DFT results

tetragonal TiPbO3 (P4mm), Ru_i
functional: HSE06
remark: a lower state may be missing; less sure for a partly filled d or f shell; the host's gap is unsure; this method missed its lab check
charge-state transition level (3+/4+) referenced to the VBM: 0.62 eV
charge-state transition level (3+/4+) under the CBM: 2.53 eV
charge-state transition level (2+/3+) referenced to the VBM: 1.06 eV
charge-state transition level (2+/3+) under the CBM: 2.08 eV
charge-state transition level (+/2+) referenced to the VBM: 1.36 eV
charge-state transition level (+/2+) under the CBM: 1.78 eV

β-Ga2O3 (C2/m), interstitial C, net spin 0 μB at charge +4 and 1 μB at charge +3
functional: HISS
remark: one charge is never the lowest (negative U); this method missed its lab check
charge-state transition level (3+/4+) referenced to the VBM: 3.38 eV
charge-state transition level (3+/4+) under the CBM: 2.01 eV

HfO2 (Pca21), vacancy of Hf, in its lowest form at each charge
functional: DD-r2SCAN
remark: a doubtful state; not checked against measurements
charge-state transition level (4-/2-) referenced to the VBM: 2.33 eV
pressure coefficient of the (-2/-4) charge transition level with respect to the valence band edge: 17 meV/GPa
pressure coefficient of the (-2/-4) transition level relative to the conduction band, as depth below the CBM: -5 meV/GPa

tetragonal ZrO2, Co_i
functional: r2SCAN with HSE06 band edges
remark: a lower state may be missing; less sure for a partly filled d or f shell; an unsure finite-size correction; the host's gap may be too narrow
charge-state transition level (5+/6+) referenced to the VBM: 1.29 eV
charge-state transition level (5+/6+) under the CBM: 4.42 eV

HfZrO4 (Cmmm), Ge on Hf's site
functional: DD-RSH-CAM
charge-state transition level (0/+) referenced to the VBM: 1.48 eV
charge-state transition level (0/+) under the CBM: 4.97 eV
charge-state transition level (2-/0) referenced to the VBM: 4.74 eV
charge-state transition level (2-/0) under the CBM: 1.71 eV

Mo_i (intralayer) in free-standing monolayer 2H-MoS2
functional: rev-vdW-DF2
remark: the same atoms are lower as another defect; such values missed their lab check
charge-state transition level (0/+) referenced to the VBM: 0.17 eV
charge-state transition level (0/+) under the CBM: 1.56 eV
charge-state transition energy E(+1/0) on the absolute vacuum scale: -5.99 eV
charge-state transition level (-/0) referenced to the VBM: 1.95 eV
charge-state transition level (-/0) under the CBM: -0.22 eV
charge-state transition energy E(0/-1) on the absolute vacuum scale: -4.21 eV

free-standing 2H-MoSe2 monolayer with an adsorbed Au atom
functional: HSE06
remark: such values missed their lab check
charge-state transition level (0/+) referenced to the VBM: 0.38 eV
charge-state transition level (0/+) under the CBM: 1.60 eV
charge-state transition energy E(+1/0) on the absolute vacuum scale: -5.35 eV
charge-state transition level (-/0) referenced to the VBM: 1.71 eV
charge-state transition level (-/0) under the CBM: 0.26 eV
charge-state transition energy E(0/-1) on the absolute vacuum scale: -4.01 eV

Si2ON2 (Cmc21), interstitial Al
functional: DD-RSH-CAM
remark: a lower state may be missing; the host's gap may be too wide; this method missed its lab check
charge-state transition level (2+/3+) referenced to the VBM: 2.68 eV
charge-state transition level (2+/3+) under the CBM: 5.43 eV
charge-state transition level (+/2+) referenced to the VBM: 3.38 eV
charge-state transition level (+/2+) under the CBM: 4.72 eV
charge-state transition level (3-/2-) referenced to the VBM: 7.07 eV
charge-state transition level (3-/2-) under the CBM: 1.04 eV